Computed values

crystal	symmetry	system	method	volume [Å³ per atom]
Ta<sub>6</sub>PtSn	Pm-3	-	DFT (PBEsol)	17.6
Ti<sub>2</sub>N<sub>2</sub>O	Fmmm	-	MACE-MPA-0 (machine-learned potential)	14.5
ZrAuCuSn	Pmmm	-	r2SCAN meta-GGA	18.4
AgBi3O6	P2/m	-	DFT-LDA	14.9
BaSrSe2O8	P-3m1, trigonal	-	r²SCAN+D3(BJ)-ATM	18.4
Na<sub>2</sub>InLaIBr<sub>5</sub>	P1	-	PET-MAD-S 1.6 (machine-learned potential)	36.0
CsNaLiSb	R3m	-	B3PW91	39.0
Zr6Al3CN2	C2/m	-	HSE06 hybrid DFT	16.5
LuCoIrGe2	I-4m2	-0.75% biaxial strain in the (001) plane	HSE06 hybrid DFT	16.1
ZrTaSn<sub>2</sub>S<sub>8</sub>	C2/m	-	r²SCAN+D3(BJ)-ATM+SOC	23.2
Ge2TeS2	Cc	-	N12	35.6
Pd<sub>2</sub>Co<sub>3</sub>	I4/mmm	-	PET-OMat-S (machine-learned potential)	12.7
In2Se	P-3m1	-	DFT (PBEsol)	26.2
AlGa<sub>3</sub>S<sub>4</sub>	C2	-	DFT-LDA	20.1
LiZrRhSn	F-43m	(001) biaxial strain, ε = -1.5%	DFT (PBEsol)	16.1
TaNbMo2	C2/m	-	HSE06 hybrid DFT	16.5